Calculated properties

With r2SCAN, we obtain for Ba4CaO4 (space group I4/m) a compression modulus of 44 GPa. Calculations on the (01-18) surface of ZnBeTeSe (space group R3m) with r²SCAN+rVV10 yield a specific surface energy of 0.58 J m-2. With HSE06, we obtain for NaTlF4 (space group P63mc) a calculated minimum direct band gap of 5.11 eV and a calculated energy gap including spin-orbit interaction of 4.43 eV. With HSE06+D3, we obtain for AgAlSi2As4 (space group I-4) a calculated band gap Eg of 1.61 eV.